DFT results

crystal  symmetry  case  functional  remark  vacuum work function [eV]
Zr2PtNi2 (100) surface  P4/mbm, #127  3.4-Å-thick slab  HSE06  -  4.06
Zr3TiVN5 (010) surface  Imm2, #44  4.4-Å-thick slab  PBEsol  not the ground state  2.68
Ca4LaSe5  -  thin film exposing the (001) face, thickness ≈ 15 Å, indexed as {100} in the underlying cubic cell, Mg substituted for the outermost Ca  SG4  -  3.73
InGaSSe  P2/m  (100) surface, 9.4 Å film  HSE06  -  4.69
Ru4Rh (0001) surface  P-3m1, #164  21.3-Å-thick slab  HSE06  -  4.96
AuInSb (110) surface  F-43m, #216  4.7-Å-thick slab  LDA  -  4.70
MgZr6Bi2 (10-10) surface  P-62m, #189  20.2-Å-thick slab  LDA  -  3.33
MgLa2 (001) surface  Cmcm, #63  5.7-Å-thick slab  HSE12s  doubtful: the cells may differ in a second way, such as a distortion that only some of them made, so their differences needn't come from the stated change  3.19